compound, case, method, remark, bond dissociation energy at 0 K [eV]
cleavage of the GeH(GeH₃)–H bond in gas-phase GeH₂(GeH₃), -, CCSD(T)//ωB97X-D3(BJ), not checked against measurements, 2.50
MoO₂Cl + NH₂ dissociation channel of the isolated MoO₂Cl(NH₂) molecule, -, ωB97M-V//ωB97X-D3(BJ), not checked against measurements, 3.85
cleavage of the AlF–Br bond in gas-phase AlFBr, -, CCSD(T)//ωB97X-D3(BJ), not checked against measurements, 2.16
gas-phase dissociation HfCpMe3 → HfCpMe2 + CH3, -, B2GP-PLYP-D3(BJ)//ωB97X-D3(BJ), not checked against measurements, 3.36
cleavage of the WO₂–H bond in gas-phase WO₂H, -, ωB97M-V//ωB97X-D3(BJ), not checked against measurements; spin-contaminated, 3.32
gas-phase dissociation RuCp2 → RuCp + Cp, -, ωB97M-V//ωB97X-D3(BJ), not checked against measurements, 5.85
gas-phase reaction Fe(allyl) → Fe + allyl, -, CCSD(T)//ωB97X-D3(BJ), not checked against measurements; a ground state's spin is unsure, 1.33
cleavage of the AsHBr–H bond in gas-phase AsH₂Br, -, ωB97M-V//ωB97X-D3(BJ), not checked against measurements, 2.91
the gas-phase dissociation CuCl(py) → Cu(py) + Cl, py: pyridine, B2GP-PLYP-D3(BJ)//ωB97X-D3(BJ), not checked against measurements, 5.06
cleavage of the TaHCl₂–H bond in gas-phase TaH₂Cl₂, -, B2GP-PLYP-D3(BJ)//ωB97X-D3(BJ), not checked against measurements, 2.94
gas-phase dissociation nPr → C3H6 + H, parent molecule: propyl radical, ωB97M-V//ωB97X-D3(BJ), not checked against measurements, 1.39
gas-phase dissociation GeH2Me → GeHMe + H, -, PBE0-D3(BJ)//ωB97X-D3(BJ), not checked against measurements, 2.39
gas-phase dissociation AlH(NEtMe2) → AlH + NEtMe2, -, PBE0-D3(BJ)//ωB97X-D3(BJ), not checked against measurements, 0.78
cleavage of the Rh(PF₃)₂–H bond in gas-phase RhH(PF₃)₂, -, PBE0-D3(BJ)//ωB97X-D3(BJ), not checked against measurements, 2.67
the gas-phase dissociation SbH2(SMe) → SbH(SMe) + H, -, CCSD(T)//ωB97X-D3(BJ), not checked against measurements, 2.65
the gas-phase dissociation tBu-dad → (CH3)3CNCHCHN + tBu, "parent molecule: 1,4-di-tert-butyl-1,4-diazabutadiene", B2GP-PLYP-D3(BJ)//ωB97X-D3(BJ), not checked against measurements, 3.19
the gas-phase dissociation SO2 → SO + O, -, CCSD(T)//ωB97X-D3(BJ), not checked against measurements, 5.51
gas-phase dissociation InH2(SiMe3) → InH2 + SiMe3, -, ωB97M-V//ωB97X-D3(BJ), not checked against measurements, 2.73
gas-phase dissociation BMe(NMe2) → B(NMe2) + CH3, -, B2GP-PLYP-D3(BJ)//ωB97X-D3(BJ), not checked against measurements, 2.91
gas-phase dissociation WF6(PMe3) → WF5(PMe3) + F, -, B2GP-PLYP-D3(BJ)//ωB97X-D3(BJ), not checked against measurements, 3.96
cleavage of the ClF₄–F bond in gas-phase ClF₅, -, PBE0-D3(BJ)//ωB97X-D3(BJ), not checked against measurements, 1.62
cleavage of the ZrI₂–O bond in gas-phase ZrOI₂, -, PBE0-D3(BJ)//ωB97X-D3(BJ), not checked against measurements, 7.41
the gas-phase dissociation CuCp(py) → CuCp + pyridine, py: pyridine, B2GP-PLYP-D3(BJ)//ωB97X-D3(BJ), not checked against measurements, 1.72
SnF₄ + H₂O dissociation channel of the isolated SnF₄(OH₂) molecule, -, ωB97M-V//ωB97X-D3(BJ), not checked against measurements, 0.72
cleavage of the SiHF₂–Br bond in gas-phase SiHF₂Br, -, PBE0-D3(BJ)//ωB97X-D3(BJ), not checked against measurements, 4.14
gas-phase dissociation MoMe(CO) → MoMe + CO, -, B2GP-PLYP-D3(BJ)//ωB97X-D3(BJ), not checked against measurements, 0.98
the gas-phase dissociation Ru(CO)2 → Ru(CO) + CO, -, CCSD(T)//ωB97X-D3(BJ), not checked against measurements, 1.90
cleavage of the CO–H bond in gas-phase HCO, -, ωB97M-V//ωB97X-D3(BJ), not checked against measurements, 0.62
cleavage of the InCl–F bond in gas-phase InFCl, -, ωB97M-V//ωB97X-D3(BJ), not checked against measurements, 2.70
the gas-phase dissociation ZrCp2Cl2 → ZrCpCl2 + Cp, -, ωB97M-V//ωB97X-D3(BJ), not checked against measurements, 3.75
AsF → As + F (gas phase), -, CCSD(T)//ωB97X-D3(BJ), not checked against measurements, 4.10
gas-phase dissociation ZnCl2(OMe2) → ZnCl2 + Me2O, -, PBE0-D3(BJ)//ωB97X-D3(BJ), not checked against measurements, 0.69